## Pb2SeSO6 (space group Pm), -1% biaxial strain in the (010) plane
HSE06@PBE results
theoretical min. direct gap: 4.130 eV